DFT results

Mg$_2$Ag$_8$Sb [C2/m] was studied in r2SCAN, where its elastic modulus c$_{11}$ equals 127 GPa, its elastic modulus c$_{12}$ equals 76.4 GPa, its elastic modulus c$_{13}$ equals 52.5 GPa, its elastic modulus c$_{22}$ equals 106 GPa, its elastic modulus c$_{23}$ equals 69.8 GPa and its elastic modulus c$_{33}$ equals 131 GPa. Within r2SCAN+U+rVV10, K$_3$CoBr$_5$ [I4/mcm] is found to have a volume per atom of 31.0 Å³/atom. Within r2SCAN, YIn$_8$ [I4/mmm] is found to have a volume per atom of 25.7 Å³/atom. Within r2SCAN, ScZr2AlC [P4/mmm] is found to have a closest Sc–C contact distance of 2.23 Å, a closest Zr–C contact distance of 2.26 Å and a closest Zr–Al contact distance of 3.18 Å. La$_2$MnGa$_{10}$ [I4/mmm] was studied in r2SCAN, where its mean Bader atomic volume of lanthanum equals 23.1 Å³, its mean Bader atomic volume of manganese equals 14.2 Å³ and its mean Bader atomic volume of gallium equals 19.3 Å³. LiNi(SO$_4$)$_2$ [P1] was studied in r2SCAN+U, where its mean Bader atomic volume of lithium equals 3.1 Å³, its mean Bader atomic volume of nickel equals 8.3 Å³, its mean Bader atomic volume of sulfur equals 3.5 Å³ and its mean Bader atomic volume of oxygen equals 15.1 Å³. RbTl(SeO4)2 [R-3] was studied in r2SCAN, where its principal EFG component V$_{zz}$ at the Rb site equals 4.34 ×10²¹ V/m², its Rb-site field-gradient asymmetry parameter equals 0.00, its absolute value of eQV_zz/h at the rubidium nucleus equals 14.0 MHz, its highest ν$_{NQR}$(Rb) equals 7.00 MHz, its principal EFG component V$_{zz}$ at the Tl site equals -4.77 ×10²¹ V/m² and its Tl-site field-gradient asymmetry parameter equals 0.00. CsLi3Np2S6 [C2/m] was studied in r2SCAN+rVV10, where its m*$_{DOS}$ (electrons) equals 14 m_0, its effective conduction band density of states (300 K) equals 1.3e+21 cm^-3, its energy difference from the first conduction band to the next with the same spin equals 0.02 eV, its m$_h$* equals 2.1 m_0, its hole DOS mass m$_{dh}$ equals 3.0 m_0 and its valence band effective density of states N$_v$ at 300 K equals 1.3e+20 cm^-3. Within r2SCAN, Sr$_2$CaPd$_9$ [R$\bar{3}$m] is found to have a first-neighbor distance r(Pd–Pd) of 2.70 Å, a closest Sr–Pd contact distance of 3.11 Å and a closest Ca–Pd contact distance of 3.12 Å. Within r2SCAN, SrScGa$_4$ [P6/mmm] is found to have a real part of the dielectric function at 633 nm of -0.78 and an imaginary relative permittivity (2nk) at 633 nm of 19. Within r2SCAN with spin–orbit coupling, Sr$_3$SeS$_2$ [P$\bar{3}$m1] is found to have a valence-band split-off energy of 0.25 eV, a valence-band spin splitting Δ$_v$ of 0.00 meV, a valence-band linear Rashba/Dresselhaus spin-splitting coefficient of 0.00 eV Å, a SOC-induced conduction-band spin splitting of 0.00 meV and a spin-splitting parameter α of the conduction band of 0.00 eV Å. Within r2SCAN, Mg$_8$PdAu$_2$ [C2/m] (remark: metallic, and in good metals electrons carry most of the heat) is found to have a K/μ of 2.25, a longitudinal elastic wave velocity (v$_l$) of 4.24 km s⁻¹, a shear wave velocity of 2.24 km s⁻¹, a mean sound velocity v$_m$ of 2.51 km s⁻¹, a Debye temperature of 278 K and a minimum phonon thermal conductivity of 0.68 W/m·K. C$_2$H$_{10}$AlN [P2$_1$/c] was studied in r2SCAN+rVV10, where its CBM effective mass equals 1.50 m_0. Sr$_4$RuO$_6$ [R$\bar{3}$c] was studied in r2SCAN, where its number of electrons in occupied 4d states per Ru atom equals 5.9, its occupied Ru 4d band center relative to the valence band maximum equals -3.87 eV, its number of electrons in occupied 2p states per O atom equals 5.2 and its occupied O 2p band center relative to the valence band maximum equals -3.38 eV. Within r2SCAN, Ca$_2$PtCu$_3$Ge$_4$ [P$\bar{4}$m2] is found to have a bulk modulus B$_0$ of 92 GPa. Within r2SCAN+rVV10, La$_6$SbS$_4$ [Cmcm] is found to have a Fermi-level DOS projected onto La 5d orbitals (per eV per La atom) of 0.95, a Fermi-level DOS projected onto La 4f orbitals (per eV per La atom) of 0.15, a Fermi-level DOS projected onto Sb 5s orbitals (per eV per Sb atom) of 0.006, a Fermi-level DOS projected onto Sb 5p orbitals (per eV per Sb atom) of 0.074 and a Fermi-level DOS projected onto S 3p orbitals (per eV per S atom) of 0.068.